Simulation summary

CaTcF$_6$ (calcium technetium fluoride) (R-3) ((0001) plane strained biaxially by -3%) was studied in PBEsol (remark: doubtful: the cell's symmetry or starting geometry may have kept it from a lower structure), where its cell parameter along the c axis equals 15.06 angstrom, its ρ equals 2.957 g cm⁻³, its average nearest-neighbor distance ⟨d$_{NN}$⟩ equals 1.960 angstrom, its distance from technetium to the closest atom in its first coordination shell equals 1.923 angstrom, its maximum first-shell bond length around technetium equals 1.923 angstrom and its (0001) out-of-plane strain equals 4.546 %.
Sr$_2$RuAlSe$_6$ (strontium ruthenium aluminum selenide) (Fm-3m) was studied in MACE-MPA-0 (machine-learned potential), where its average volume per atom equals 25.0 A^3/atom.
Ac$_2$CrAlO$_6$ (actinium chromium aluminum oxide) (P4/mmm) was studied in r2SCAN (remark: not the ground state), where its average volume per atom equals 11.9 A^3/atom.
TiCrP (titanium chromium phosphide) (P-62m) ((0001) plane strained biaxially by +1.6%) was studied in r2SCAN, where its (0001) out-of-plane strain equals -1.199 %.
Fe5B2 (Cmmm) was studied in r2SCAN, where its E$_f$ equals -0.19 eV atom⁻¹.
Within PBEsol, Cu$_3$HgTe$_4$ (copper mercury telluride) (P-43m) is found to have a calculated E$_g$ of 0.00 eV.
Within PBEsol, NaBiSn2O6 (Cmm2) is found to have an E$_f$ of -1.55 eV atom⁻¹.
C$_6$H$_6$O$_4$ (P2$_1$) (P = 4 GPa) was studied in r2SCAN+D3(BJ)-ATM, where its directionally averaged hole effective mass (harmonic mean) equals 2.447 mₑ.
the Co-Ni compound Co$_3$Ni (P-6m2) was studied in TPSS, where its density of states within about 0.2 eV of the Fermi energy equals 0.892 states/eV per atom, its average Fermi velocity equals 3.216 10⁵ m/s, its spin polarisation near the Fermi level equals -68.50 % and its largest atomic spin magnetic moment equals 1.747 Bohr magnetons.
SiSn (F-43m) (+0.75% biaxial strain in the (111) plane) was studied in PET-OMat-S (machine-learned potential) (remark: without LO-TO splitting), where its highest-frequency Γ mode without LO–TO splitting equals 334 1/cm.
Zr$_2$InN MAX phase (uniaxial [0001] strain of +1%) was studied in MGGAC, where its density of states within about 0.2 eV of the Fermi energy equals 0.398 states/eV per atom.
Within r2SCAN+rVV10, the Ca-Pd-Ga-Al compound Ca$_2$PdGa$_3$Al$_4$ (P-4m2) is found to have an E$_f$ of -0.50 eV atom⁻¹.